crystal; symmetry; method; remark; result
Zr3Pd2Si4; C2/m; r²SCAN; metallic, and in good metals electrons carry most of the heat; "bulk over shear modulus 2.38; longitudinal sound speed 6.12 km/s; transverse sound speed 3.18 km/s; mean sound speed 3.55 km/s; Debye temperature 415 K; minimum lattice thermal conductivity 1.1 W/(m K)"
Ti2 Zn1; Cmcm; r²SCAN; -; "reflectance (450 nm) 52 %; reflectance (550 nm) 56 %; reflectance (633 nm) 57 %; reflectance (650 nm) 57 %"